Simulation summary

formula  space group  case  theory  RPA-corrected molybdenum vacancy formation energy [eV]
triclinic Mo₃MgS₄  P1̄, triclinic  neutral Mo vacancy  r2SCAN+rVV10 with the RPA's correction  2.46